Simulation summary

manganese distannide (space group I4/mcm, tetragonal)
functional: DFT (PBE)
lowest optical phonon at the zone centre (negative if imaginary): 87.84 cm⁻¹

ordered NiCl<sub>1.5</sub>Br<sub>0.5</sub> (space group C2/m, monoclinic), +2% equibiaxial strain in (001)
functional: rev-vdW-DF2
remark: doubtful
electron effective mass: 1.20 electron masses

CdNiO<sub>2</sub> (space group R-3m, rhombohedral), in the unit cell of MgNiO<sub>2</sub>
functional: DFT (PBE)
calculated band gap: 0.00 eV

ordered GeS<sub>0.5</sub>Se<sub>0.5</sub>, atomically thin sheet, in-plane strain: -1.2%, biaxial
functional: DFT (PBE)
electron affinity: 3.37 eV

orthorhombic NbWHf2Ge8 (space group Pmmm), on the lattice of NbWMo2Ge8
functional: DFT (PBEsol)
mean distance to the nearest neighbour: 2.676 Å
mean distance from the Hf site to its 10 nearest neighbours: 2.769 Å

Si<sub>2</sub>CGe (space group P-4m2, tetragonal), +2% equibiaxial strain in (001)
functional: DFT (PBE)
density of states within about 0.2 eV of the Fermi level: 0.146 states/eV per atom
energy relative to the unstrained cell: 5.260 meV/atom
mean in-plane stress, positive in tension: 2.987 GPa

ordered ZnSe<sub>0.5</sub>Te<sub>0.5</sub> (space group P-4m2, tetragonal)
functional: PBE+D3(BJ)
volume: 25.3 Å³ per atom

NiIn<sub>4</sub> (space group I4/mmm, tetragonal)
functional: PET-OMat-S (machine-learned potential)
remark: without LO-TO splitting
highest zone-center phonon: 144 cm⁻¹

Ge<sub>5</sub>Sn (space group P2/m, monoclinic), +2.4% equibiaxial strain in (001)
functional: GFN1-xTB (tight binding)
volume: 26.2 Å³ per atom

MgBi2TiS6 (space group R3)
functional: r2SCAN meta-GGA
remark: doubtful: it includes the strain energy of another functional's geometry
formation energy: -0.96 eV per atom

Ni<sub>4</sub>GePt (space group P-6m2, hexagonal)
functional: DFT (PBEsol)
formation energy: -0.13 eV per atom

Bi2O3 (space group P-3m1)
functional: PBE0@PBE
calculated band gap: 2.71 eV
observed: Bi2O3 (α, monoclinic, P21/c): band gap 2.85 eV

alpha-quartz SiO2 (space group P3221)
functional: DFT-LDA
energy relative to the Cmcm structure: -22.39 meV/atom

O3-nickel dioxide, +2.4% equibiaxial strain in (0001), other strain components zero
functional: PBE+D3(BJ)
electron effective mass: 1.06 electron masses

RuCo3Si8 (space group C2/m)
functional: DFT (PBEsol)
formation energy: -0.49 eV per atom

beta-silicon nitride (space group P6<sub>3</sub>/m, hexagonal), -2.4% equibiaxial strain in (10-10), other strain components zero
functional: r2SCAN meta-GGA
calculated smallest direct gap: 5.519 eV
observed: unstrained Si3N4 (γ, spinel, Fd-3m): band gap 5.05 eV

α-Sr<sub>3</sub>P<sub>2</sub>O<sub>8</sub>
functional: mBJ
calculated band gap: 7.63 eV

ordered Ta<sub>0.5</sub>Nb<sub>0.5</sub>N (space group Pmm2, orthorhombic)
functional: DFT (PBEsol)
density of states within about 0.2 eV of the Fermi level: 0.067 states/eV per atom

TiCo<sub>6</sub>Si<sub>6</sub> (space group P6/mmm, hexagonal)
functional: DFT-LDA
density of states within about 0.4 eV of the Fermi level: 0.649 states/eV per atom
largest spin moment on one atom: 0.000 μB

Mg<sub>2</sub>Hg<sub>4</sub>S<sub>5</sub>Se (space group P3m1, trigonal)
functional: PET-OMat-S (machine-learned potential)
bulk modulus: 49 GPa

KAgBr2 (space group P-3m1), +0.75% biaxial strain in the (0001) plane
functional: HSE06@PBE
calculated smallest direct gap: 3.686 eV

tin monoxide (space group Pmn2<sub>1</sub>, orthorhombic)
functional: HSE06@PBE
calculated band gap: 2.00 eV
observed: SnO (P4/nmm): band gap 0.7 eV (indirect, approximate)

Y<sub>2</sub>TaNbO<sub>8</sub> (space group C222, orthorhombic), under 3 GPa
functional: CHGNet 0.3.0 (machine-learned potential)
volume: 15.0 Å³ per atom

HfSn<sub>2</sub>GeO<sub>8</sub> (space group Cmm2, orthorhombic)
functional: r2SCAN meta-GGA
lattice constant a: 6.622 Å
lattice constant b: 6.660 Å
lattice constant c: 6.258 Å
density: 7.420 g/cm³
mean distance to the nearest neighbour: 1.970 Å